Computed values

Ag1 Au1 Hf1 Zn1 (F-43m, No. 216) was studied in r2SCAN, where its states at Fermi level with spin-orbit coupling equals 0.34 per eV per atom.